Q: What does phonons alone in r2SCAN, at 300 K give for LiAl2B4 [Immm, orthorhombic]?
A: The electron MFP at 300 K from r²SCAN is 39.2 nm.

Task: estimate the r2SCAN+rVV10 result for LiPbLaCl6 [P3].
Answer: static k value 21

Q: What does r2SCAN+rVV10 give for KTi3O5N [Cmcm, orthorhombic]?
A: The E_f is -2.9 eV per atom.

Task: estimate the r2SCAN+rVV10 result for BaPdO2 [Cmcm, orthorhombic].
Answer: cell volume per atom 17 Å³ per atom